Simulation summary

WCl$_6$ adsorbed on the Si-terminated (112) surface of tetragonal WSi$_2$ precovered with Si at 14.5 nm⁻², simulation cell of 1.24 nm² in the surface plane by rev-vdW-DF2 (remark: the layer rearranges into a lower form than its reference; an adsorbed state may be short-lived; the search may have missed a lower arrangement of the layer) → nearest surface Si distance from adsorbate Cl 2.20 Å, max. W-Cl bond length (adsorbate) 2.65 Å